First-principles data

At the PBE level, Ba2TiSnO6 [Pmm2, orthorhombic] shows a length of lattice vector a of 4.110 angstrom, a b of 8.165 angstrom, a cell parameter along the c axis of 4.195 angstrom, a ρ of 6.336 g/cm3, an average nearest-neighbour interatomic distance of 2.155 angstrom and a minimum distance from Ba to its nearest neighbors of 2.845 angstrom.

According to RPBE, SbB2As3 [Cmc21, orthorhombic] (at 16 gigapascals) has a theoretical band gap of 0.00 eV.

According to MACE-MPA-0 (machine-learned potential), Ti6CN5 [C2/m, monoclinic] ((100)-plane biaxial strain: -1%) has an elastic strain energy of 3.373 meV per atom and a mean in-plane normal stress in the tension-positive convention of -5.706 GPa.

According to PBEsol, LaRu3Si2 [P6/mmm, hexagonal] ((10-10)-plane biaxial strain: +2%) has a density of states within about 0.2 eV of the Fermi energy of 0.982 states/eV per atom, an elastic strain energy of 12.35 meV per atom and a mean in-plane normal stress in the tension-positive convention of 5.766 GPa.